Calculated properties

compound, symmetry, case, theory, remark, result
zinc-blende GaAs, F-43m, "Ti migration by the vacancy mechanism, path: the lowest for long-range travel, on Ga's site, paired with a vacancy of Ga, charge -2", PBEsol, -, Em 1.56 eV
intermetallic Al2La, Fd-3m, Al monovacancy, PBEsol, the same calculation in r2SCAN missed its lab check on diffusion in compounds, "Em 0.87 eV; Q (formation plus migration), stoichiometric crystal at 300 °C 2.34 eV"
ditantalum carbide (Ta2C), P-3m1, "migration of the Ta vacancy, matrix self-diffusion", RPBE on r²SCAN geometries, not checked against measurements; activation energies built on it missed their lab check, "Em in the (001) plane 3.01 eV; upper bound on the barrier to 3D long-range migration, Em 5.66 eV"
diffusion of the Al vacancy along the Σ7 (321)[-111] symmetric tilt grain boundary in CsCl-type RuAl, -, -, PBEsol, not checked against measurements, activation energy for migration along [-111] 2.75 eV; activation energy for migration along [1-45] 2.97 eV
α-aluminium oxide, R-3c, "interstitial Zn (Zn_i) diffusion, path: the lowest for long-range travel, charge +2", HSE06, not checked against measurements, Em 2.23 eV
single Ta adatom on the Si-terminated (10-11) surface of C40-TaSi2, -, surface atoms displaced to the lowest-energy structure found in the as-cut cell, r2SCAN, this method missed its lab check on pure metals' adatoms; its lowest form is Ta on Si's site plus Si adatom; a lower path may exist, "Em (∥ [010]) 1.49 eV; total activation energy of diffusion (E_form + E_mig) in the [010] direction, stoichiometric crystal at 300 °C 2.97 eV; TS energy along [010] relative to the unreconstructed defect 1.41 eV; barrier height for migration crosswise to [010] 1.68 eV; sum of formation and migration energies for diffusion across [010], stoichiometric composition at 300 °C 3.16 eV; migration barrier across [010] relative to the lowest metastable state on the path 1.60 eV"
diffusion of the Si self-interstitial along the coincidence interface of tetragonal MoSi2(110) with bcc Ta(110), -, "commensurate 3:7 supercell, rotated 24.7°, with Ta strained 1.4%/-3.1%", r2SCAN, this method missed its lab check; an idealized interface, "activation energy for migration along [-111] 1.06 eV; migration energy in the plane, orthogonal to [-111] 1.06 eV; excess migration barrier over bulk for the easiest direction 0.64 eV; migration barrier in the easiest direction minus the bulk's, plus the segregation energy -3.23 eV"
diffusion of the Al self-interstitial along the metastable form of the coincidence interface of NiAl(110) with N-terminated wurtzite AlN(000-1), -, "matched at 8:11 surface cells, rotated by 12.4°, AlN strained by 3.7% and -2.7%", PBEsol, "the same calculation in r2SCAN missed its lab check; an idealized interface; the defect's lowest form includes an antisite, and might come apart; a path might leave an antisite behind; the clean interface may be only metastable", activation energy for migration along [1-10] 1.52 eV
the Ru vacancy on Al-terminated Os2Al3-type Ru2Al3(001), -, "ideal cut, lowest-energy termination", r2SCAN, this method missed its lab check on pure metals' adatoms; uses lower magnetic states in which it wasn't relaxed, "activation energy for migration 3.12 eV; total activation energy of diffusion (E_form + E_mig), stoichiometric crystal at 300 °C 4.68 eV"
surface vacancy on fcc Cu(111), -, bulk-terminated surface, RPBE, the same calculation in r2SCAN missed its lab check on pure metals' adatoms, "activation energy for migration 0.63 eV; activation energy of diffusion, formation plus migration 1.35 eV"
molybdenum monocarbide (MoC), P-6m2, "vacancy-mediated migration of Co, substitutional on the Mo site, paired with V_Mo", PBEsol on r²SCAN geometries, not checked against measurements; activation energies built on it missed their lab check, "Em in the (001) plane 2.93 eV; upper bound on the barrier to 3D long-range migration, Em 3.40 eV; E_saddle,max (solute hops) − E_min (solute–vacancy pair) 2.42 eV"
W vacancy on Si/W-terminated W5Si3-type W5Si3(101), -, bulk-terminated surface, PBEsol, "the same calculation in r2SCAN missed its lab check on pure metals' adatoms; a lower path may exist; another, rearranged cut of this plane is lower; this ideal face wouldn't be stable in equilibrium; the path runs obliquely to this direction", "Em (∥ [-1-11]) 3.37 eV; total activation energy of diffusion (E_form + E_mig) in the [-1-11] direction, stoichiometric crystal at 300 °C 3.83 eV; barrier height for migration crosswise to [-1-11] 3.37 eV; sum of formation and migration energies for diffusion across [-1-11], stoichiometric composition at 300 °C 3.83 eV"
yttrium monosilicide (YSi), Cmcm, Si self-interstitial, r2SCAN, this method missed its lab check on diffusion in compounds; a lower path may exist, "a-axis diffusion barrier 1.23 eV; diffusion activation energy Q along the a axis, defect formation plus migration, stoichiometric composition at 300 °C 4.41 eV; migration energy Em (∥ b) 1.23 eV; total diffusion barrier along the b axis including defect formation, at stoichiometry and 300 °C 4.41 eV; migration energy along the c axis 0.81 eV; activation enthalpy for diffusion parallel to c, ΔHf + ΔHm, at stoichiometry and 300 °C 3.99 eV"
rock-salt tantalum(IV) carbide, Fm-3m, "interstitial H (H_i) diffusion, path: the lowest for long-range travel", PBEsol, not checked against measurements, "Em 0.28 eV; migration volume (positive if pressure raises the barrier) -0.7 Å³; ∂Em/∂ε_biax in the (001) plane, tensile strain positive 25 meV/%; strain coefficient of the migration energy under uniaxial tension along [100] 11 meV/%"
B1 titanium(IV) carbide, -, "interstitial N (N_i) diffusion, path: the lowest for long-range travel", r2SCAN, not checked against measurements, Em 2.92 eV
hafnium(III) nitride (HfN), Fm-3m, "vacancy-mediated migration of Au, substitutional on the N site, paired with V_N", RPBE on r²SCAN geometries, not checked against measurements; activation energies built on it missed their lab check, "barrier to long-range 3D migration 3.24 eV; E_saddle,max (solute hops) − E_min (solute–vacancy pair) 3.24 eV"